Computed values

Calculations on a polar tetragonal (P4mm) BaTiO3(001) slab between the (001) faces of two short-circuited gold electrodes (17 cation planes thick, ending in BaO, fcc Au strained to fit the film, abrupt single-domain model) with r2SCAN+rVV10 (remark: not checked against measurements) yield a minor principal strain imposed on the electrode to fit the film (positive in tension) of -3.6 % and a higher principal epitaxial strain of the electrode on the film (tensile positive) of -3.6 %.

Calculations on a short-circuited Cu(001)/wurtzite AlN(0001)/Cu(001) capacitor (8-cation-layer film, fcc Cu electrodes strained to the film's lattice, monodomain, sharp interfaces) with r2SCAN+rVV10 (remark: not checked against measurements) yield a minor principal strain imposed on the electrode to fit the film (positive in tension) of 2.4 % and a higher principal epitaxial strain of the electrode on the film (tensile positive) of 6.4 %.

With r2SCAN+rVV10, we obtain for a short-circuited W(110)/Hf0.5Zr0.5O2(001)/W(110) capacitor with a polar Pca2_1 film (abrupt-interface single-domain slab with 8 cation planes, ordered cation arrangement, -1% equibiaxial strain, film lattice imposed in plane on bcc W, zero of polarization at cubic fluorite) (remark: not checked against measurements) a minor principal strain imposed on the electrode to fit the film (positive in tension) of -0.7 % and a higher principal epitaxial strain of the electrode on the film (tensile positive) of 1.1 %.

Calculations on a short-circuited Au(111)/Hf0.5Zr0.5O2(001)/Au(111) capacitor with a polar Pca2_1 film (8-cation-plane slab with ordered cations, fcc Au epitaxially strained to the slab, atomically abrupt contacts, no domain walls, zero of polarization at cubic fluorite) with r2SCAN+rVV10 (remark: not checked against measurements) yield a minor principal strain imposed on the electrode to fit the film (positive in tension) of 3.9 % and a higher principal epitaxial strain of the electrode on the film (tensile positive) of 4.1 %.

With r2SCAN+rVV10, we obtain for a shorted capacitor of wurtzite AlN (0001) between W(110) electrodes (8 cation planes thick, bcc W strained to fit the film, abrupt single-domain model) (remark: not checked against measurements) a minor principal strain imposed on the electrode to fit the film (positive in tension) of -1.7 % and a higher principal epitaxial strain of the electrode on the film (tensile positive) of 0.4 %.

With r2SCAN+rVV10, we obtain for a short-circuited Al(111)/wurtzite Al0.67Sc0.33N(0001)/Al(111) capacitor (sharp-interface monodomain model, 16 cation planes, ordered supercell with zigzag minority-cation chains, Al (fcc, Fm-3m) strained to the film's in-plane cell) (remark: not checked against measurements) a minor principal strain imposed on the electrode to fit the film (positive in tension) of 0.0 % and a higher principal epitaxial strain of the electrode on the film (tensile positive) of 0.5 %.

Calculations on a shorted metal-ferroelectric-metal structure of Pca2_1 HfO2(001) with C-terminated TaC(111) as top and bottom electrodes (8 cation planes thick, rock-salt TaC strained to fit the film, single domain, polarization counted from cubic fluorite) with r2SCAN+rVV10 (remark: not checked against measurements) yield a minor principal strain imposed on the electrode to fit the film (positive in tension) of -4.5 % and a higher principal epitaxial strain of the electrode on the film (tensile positive) of -4.3 %.

With r2SCAN+rVV10, we obtain for a short-circuited Ir(111)/wurtzite Al0.67Sc0.33N(0001)/Ir(111) capacitor (sharp-interface monodomain model, 8 cation planes, ordered supercell with zigzag minority-cation chains, Ir (fcc, Fm-3m) strained to the film's in-plane cell) (remark: not checked against measurements) a minor principal strain imposed on the electrode to fit the film (positive in tension) of 3.6 % and a higher principal epitaxial strain of the electrode on the film (tensile positive) of 4.1 %.

Calculations on a shorted capacitor of tetragonal (P4mm) BaTiO3 (001) between V(001) electrodes (17 cation planes thick, ending in TiO2, bcc V strained to fit the film, abrupt single-domain model) with r2SCAN+rVV10 (remark: not checked against measurements) yield a minor principal strain imposed on the electrode to fit the film (positive in tension) of -5.9 % and a higher principal epitaxial strain of the electrode on the film (tensile positive) of -5.9 %.

With r2SCAN+rVV10, we obtain for a shorted capacitor of monoclinic (P21/c) Hf0.5Zr0.5O2 (001) between Si-ended CoSi2(001) electrodes (8 cation planes thick, ordered alloy, clamped to the polar phase's lattice, twofold axis a along the polar phase's long axis, fluorite-type CoSi2 strained to fit the film, abrupt single-domain model) (remark: not checked against measurements) a minor principal strain imposed on the electrode to fit the film (positive in tension) of -5.1 % and a higher principal epitaxial strain of the electrode on the film (tensile positive) of -1.2 %.

With r2SCAN+rVV10, we obtain for a polar tetragonal (P4mm) KNbO3(001) slab between the (001) faces of two short-circuited vanadium electrodes (ferroelectric thickness 17 cation layers, NbO2 terminal planes, bcc vanadium contacts strained to match the film, ideally abrupt interfaces, one domain) (remark: not checked against measurements) a minor principal strain imposed on the electrode to fit the film (positive in tension) of -5.8 % and a higher principal epitaxial strain of the electrode on the film (tensile positive) of -5.8 %.

Calculations on a slab of hexagonal wurtzite Al0.67Sc0.33N(0001) in contact on both sides with the (0001) surface of short-circuited rhenium electrodes (8 cation layers thick, ordered alloy with zigzag minority-cation chains, hcp Re strained to match the film, single domain, abrupt interfaces) with r2SCAN+rVV10 (remark: not checked against measurements) yield a minor principal strain imposed on the electrode to fit the film (positive in tension) of 2.3 % and a higher principal epitaxial strain of the electrode on the film (tensile positive) of 2.8 %.

Calculations on a short-circuited Ta(111)/wurtzite AlN(0001)/Ta(111) capacitor (MFM stack with abrupt interfaces, single-domain FE of 8 cation layers, BCC tantalum strained to the FE lattice) with r2SCAN+rVV10 (remark: not checked against measurements) yield a minor principal strain imposed on the electrode to fit the film (positive in tension) of 1.7 % and a higher principal epitaxial strain of the electrode on the film (tensile positive) of 1.7 %.

With r2SCAN+rVV10, we obtain for a short-circuited Pt(111)/wurtzite AlN(0001)/Pt(111) capacitor (10-cation-layer film, fcc Pt electrodes strained to the film's lattice, monodomain, sharp interfaces) (remark: not checked against measurements) a minor principal strain imposed on the electrode to fit the film (positive in tension) of -3.5 % and a higher principal epitaxial strain of the electrode on the film (tensile positive) of -3.5 %.

Calculations on (0001)-oriented wurtzite AlN between short-circuited nitrogen-terminated NbN(111) electrodes (thickness 8 cation planes, B1-NbN strained in plane to the ferroelectric, atomically sharp interfaces, monodomain) with r2SCAN+rVV10 (remark: not checked against measurements) yield a minor principal strain imposed on the electrode to fit the film (positive in tension) of -0.4 % and a higher principal epitaxial strain of the electrode on the film (tensile positive) of -0.4 %.

Calculations on a shorted capacitor of wurtzite Al0.67Sc0.33N (0001) between Ir-ended IrAl(001) electrodes (8 cation planes thick, ordered alloy with zigzag chains of the rarer cation, CsCl-type IrAl strained to fit the film, abrupt single-domain model) with r2SCAN+rVV10 (remark: not checked against measurements) yield a minor principal strain imposed on the electrode to fit the film (positive in tension) of -5.7 % and a higher principal epitaxial strain of the electrode on the film (tensile positive) of -1.6 %.

Calculations on a shorted metal-ferroelectric-metal structure of Pca2_1 ZrO2(111) with N-terminated WN(0001) as top and bottom electrodes (6 cation layers, mismatch taken up by straining the NiAs-type WN, abrupt interfaces, no domain walls, P = 0 taken at cubic fluorite) with r2SCAN+rVV10 (remark: not checked against measurements) yield a minor principal strain imposed on the electrode to fit the film (positive in tension) of -4.1 % and a higher principal epitaxial strain of the electrode on the film (tensile positive) of -1.6 %.

Calculations on a PbTiO3(001) thin-film capacitor (polar tetragonal P4mm phase) with Ru-terminated RuAl(001) electrodes at zero bias (short circuit) (single-domain TiO2-terminated slab, 17 cation layers thick, CsCl-type RuAl constrained to the slab's in-plane lattice, abrupt contacts) with r2SCAN+rVV10 (remark: not checked against measurements) yield a minor principal strain imposed on the electrode to fit the film (positive in tension) of -8.0 % and a higher principal epitaxial strain of the electrode on the film (tensile positive) of -8.0 %.

With r2SCAN+rVV10, we obtain for a short-circuited Ru(0001)/ZrO2(001)/Ru(0001) capacitor with a polar Pca2_1 film (t = 8 cation layers, hcp Ru strained to film, monodomain, abrupt interfaces, P = 0 for cubic fluorite) (remark: not checked against measurements) a minor principal strain imposed on the electrode to fit the film (positive in tension) of -5.5 % and a higher principal epitaxial strain of the electrode on the film (tensile positive) of 3.2 %.

Calculations on a shorted capacitor of wurtzite GaN (0001) between CoAl(110) electrodes (8 cation planes thick, CsCl-type CoAl strained to fit the film, abrupt single-domain model) with r2SCAN+rVV10 (remark: not checked against measurements) yield a minor principal strain imposed on the electrode to fit the film (positive in tension) of -2.2 % and a higher principal epitaxial strain of the electrode on the film (tensile positive) of -0.2 %.

With r2SCAN+rVV10, we obtain for a polar Pca2_1 Hf0.5Zr0.5O2(001) slab between two TiN(110) electrodes held at the same potential (8 cation monolayers, chemically ordered, rocksalt TiN epitaxially strained to the ferroelectric, atomically sharp interfaces, monodomain, P referenced to the Fm-3m fluorite phase) (remark: not checked against measurements) a minor principal strain imposed on the electrode to fit the film (positive in tension) of 1.4 % and a higher principal epitaxial strain of the electrode on the film (tensile positive) of 3.3 %.

With r2SCAN+rVV10, we obtain for a short-circuited Ir(111)/Hf0.5Zr0.5O2(001)/Ir(111) capacitor with a polar Pca2_1 film (8-cation-plane slab with ordered cations, fcc Ir epitaxially strained to the slab, atomically abrupt contacts, no domain walls, zero of polarization at cubic fluorite) (remark: not checked against measurements) a minor principal strain imposed on the electrode to fit the film (positive in tension) of -6.7 % and a higher principal epitaxial strain of the electrode on the film (tensile positive) of 1.9 %.

With r2SCAN+rVV10, we obtain for (0001)-oriented wurtzite Al0.67Sc0.33N between short-circuited nitrogen-terminated HfN(111) electrodes (8 cation layers, ordered alloy whose minority cations form zigzag chains, rocksalt HfN pseudomorphic to the film, single ferroelectric domain, abrupt junctions) (remark: not checked against measurements) a minor principal strain imposed on the electrode to fit the film (positive in tension) of 2.0 % and a higher principal epitaxial strain of the electrode on the film (tensile positive) of 2.5 %.

With r2SCAN+rVV10, we obtain for a BaTiO3(001) thin-film capacitor (polar tetragonal P4mm phase) with Rh-terminated RhAl(001) electrodes at zero bias (short circuit) (single-domain BaO-terminated slab, 17 cation layers thick, CsCl-type RhAl constrained to the slab's in-plane lattice, abrupt contacts) (remark: not checked against measurements) a minor principal strain imposed on the electrode to fit the film (positive in tension) of -5.7 % and a higher principal epitaxial strain of the electrode on the film (tensile positive) of -5.7 %.

With r2SCAN+rVV10, we obtain for a short-circuited LaNiO3(001)/wurtzite AlN(0001)/LaNiO3(001) capacitor with NiO2-terminated electrodes (8 cation planes thick, cubic perovskite LaNiO3 strained to fit the film, single domain) (remark: not checked against measurements) a minor principal strain imposed on the electrode to fit the film (positive in tension) of -3.7 % and a higher principal epitaxial strain of the electrode on the film (tensile positive) of 0.1 %.

Calculations on t-ZrO2(100) (space group P42/nmc) between Si-terminated CoSi2(001) electrodes in short circuit (8 cation planes thick, clamped to the polar phase's lattice, pseudocubic indices, fourfold axis in the plane along the polar phase's long axis, fluorite-type CoSi2 strained to fit the film, abrupt single-domain model) with r2SCAN+rVV10 (remark: not checked against measurements) yield a minor principal strain imposed on the electrode to fit the film (positive in tension) of -4.7 % and a higher principal epitaxial strain of the electrode on the film (tensile positive) of -0.7 %.

With r2SCAN+rVV10, we obtain for a short-circuited Mo(110)/wurtzite GaN(0001)/Mo(110) capacitor (MFM stack with abrupt interfaces, single-domain FE of 8 cation layers, BCC molybdenum strained to the FE lattice) (remark: not checked against measurements) a minor principal strain imposed on the electrode to fit the film (positive in tension) of 1.3 % and a higher principal epitaxial strain of the electrode on the film (tensile positive) of 3.4 %.

Calculations on a short-circuited Ru(0001)/Hf0.5Zr0.5O2(111)/Ru(0001) capacitor with a polar Pca2_1 film (d = 8 cation planes, ordered cation sublattice, hcp Ru strained to be commensurate with the film, one domain, abrupt junctions, P referred to the cubic fluorite parent phase) with r2SCAN+rVV10 (remark: not checked against measurements) yield a minor principal strain imposed on the electrode to fit the film (positive in tension) of -0.1 % and a higher principal epitaxial strain of the electrode on the film (tensile positive) of 2.6 %.

Calculations on a shorted capacitor of wurtzite Al0.67Sc0.33N (0001) between Ti-ended TiN(111) electrodes (8 cation planes thick, ordered alloy with zigzag chains of the rarer cation, rock-salt TiN strained to fit the film, single domain) with r2SCAN+rVV10 (remark: not checked against measurements) yield a minor principal strain imposed on the electrode to fit the film (positive in tension) of -5.6 % and a higher principal epitaxial strain of the electrode on the film (tensile positive) of -5.1 %.

With r2SCAN+rVV10, we obtain for a tetragonal PbTiO3(001) film (space group P4mm) between two short-circuited SrO-terminated SrRuO3(001) electrodes (25 cation layers, TiO2-terminated, cubic perovskite SrRuO3 strained to match the film, abrupt interfaces, single domain) (remark: not checked against measurements) a minor principal strain imposed on the electrode to fit the film (positive in tension) of -1.0 % and a higher principal epitaxial strain of the electrode on the film (tensile positive) of -1.0 %.

With r2SCAN+rVV10, we obtain for a polar tetragonal (P4mm) BaTiO3(001) slab between the (001) faces of two short-circuited platinum electrodes (13 cation planes thick, ending in BaO, fcc Pt strained to fit the film, abrupt single-domain model) (remark: not checked against measurements) a minor principal strain imposed on the electrode to fit the film (positive in tension) of 0.8 % and a higher principal epitaxial strain of the electrode on the film (tensile positive) of 0.8 %.

Calculations on (0001)-oriented wurtzite GaN between short-circuited silicon-terminated CoSi2(111) electrodes (8 cation layers in the film, CoSi2 (CaF2 prototype) strained to the film's in-plane lattice, sharp-interface monodomain model) with r2SCAN+rVV10 (remark: not checked against measurements) yield a minor principal strain imposed on the electrode to fit the film (positive in tension) of -2.1 % and a higher principal epitaxial strain of the electrode on the film (tensile positive) of -2.1 %.